compound & system & theory & remark & result \\
\hline
amorphous SiO2 with 4.1 OH per nm² & reaction OH* + OctPO3H2 → C8H18O3P* + H2O (OctPO3H2 = octylphosphonic acid), 2.90 nm² cell & optB88-vdW//r²SCAN+rVV10 & not checked against measurements; one patch of a glass that a learned potential made; the slab has a lower form & reaction energy to the adsorbed products, relative to the separated reactants -1.55 eV; overall energy change of reaction from isolated reactants to isolated products -1.35 eV; desorption energy E$_{des}$ of the gas-phase product 0.20 eV \\
amorphous InGaZnO$_{4}$ surface with an OH density of 6.9 nm⁻² & reaction O-H* + O-SiH2(NHtBu)* → (O)2SiH2* + tBuNH2 (later ligand exchange; following O-H* + SiH2(NHtBu)2 → O-SiH2(NHtBu)* + tBuNH2; the grafted Si is bonded to one O of the surface), cell cross-section 1.16 nm² parallel to the surface & rev-vdW-DF2//r²SCAN+rVV10 & not checked against measurements; one patch of a glass that a learned potential made & ΔE$_{rxn}$ (separated products, best site found) 0.28 eV \\
Si(100)-(2×1):Cl with one Cl on each dimer atom & etch step Cl(g) → Cl (on the site's own Si), with the surface's Ge-Si (the named bond) parted (the first reaction of Cl• near the Si-Ge back bond of (*Ge)(*Si)SiCl2; once the site has reacted with 1 Cl2; Ge in place of one of the site's Si neighbours), simulation cell with a 1.18 nm² cross-section parallel to the surface & rev-vdW-DF2//r²SCAN+rVV10 & not checked against measurements; includes the strain of a crowded layer; the path was followed in a higher electronic state; without the halogen atom's spin-orbit coupling & product energy with respect to the separated reactants -2.49 eV \\
CH$_{3}$C(C)CH$_{3}$* → CH$_{3}$C(C)CH$_{2}$* + H* step on the Al-terminated γ-TiAl(110) slab & - & RPBE//rev-vdW-DF2 & not checked against measurements & reaction energy at infinite separation of the adsorbed species -0.05 eV \\
surface reaction Ru(CH$_{2}$CHCHCH$_{2}$)_ads → Ru(CH$_{2}$CHCHCH)_ads + H_ads on single-crystal Ru(0001) & - & RPBE//rev-vdW-DF2 & this method puts whole depositions too far uphill & reaction energy at infinite separation of the adsorbed species -0.12 eV \\
*HCOOH → *COOH + *H on Mo(110) predosed with oxygen to 6.2 atoms nm⁻² & 1.12 nm² of surface per periodic cell & RPBE//rev-vdW-DF2 & not checked against measurements; the layer rearranges into a higher form than its reference, and a lower one may exist & reaction energy at infinite separation of the adsorbed species -0.59 eV \\
surface reaction CHOH_ads → HCO_ads + H_ads on single-crystal Rh(211) & - & optB88-vdW//rev-vdW-DF2 & not checked against measurements & reaction energy at infinite separation of the adsorbed species -0.22 eV \\
fluorinated ($\bar{1}$11) surface of monoclinic ZrO$_{2}$ with 18.0 F atoms per nm² & ligand transfer F* + HBr → Br* + HF, which hands Br to a top Zr atom (originally bonded to 5 F and 3 O), simulation cell with a 1.33 nm² cross-section parallel to the surface & RPBE//r²SCAN+rVV10 & not checked against measurements; the ligand ends on another atom; the starting site has a lower form; the surface is metastable, as it has a lower form & ΔE$_{r}$ from isolated reactants to desorbed products 0.74 eV \\